Formula & Case & Method & Remark & Bader charge on the attacked Hf atom [e] & q$_{Bader}$(leaving O) [e] \\
\hline
amorphous-phase HfSiO$_4$ & reaction Hf-O + CH3OH → Hf-OCH3 + H-O of one molecule with one Hf-O bond, at one 2.11 Å bond picked as typical, with the attacked Hf bonded to 6 O, and the leaving O to 1 Si and 2 Hf at angles of 92° and 135° to the bond, before the molecule comes & r2SCAN+rVV10 & a learned potential made the glass & 2.69 & -1.49 \\
amorphous-phase La$_2$Hf$_2$O$_7$ & reaction Hf-O + NH3 → Hf-NH2 + H-O of one molecule with one Hf-O bond, at one 2.03 Å bond picked for a low transition state, with the attacked Hf bonded to 6 O, and the leaving O to 1 Hf and 3 La at angles of 87°, 95° and 96° to the bond, before the molecule comes & r2SCAN+rVV10 & a learned potential made the glass & 2.57 & -1.36 \\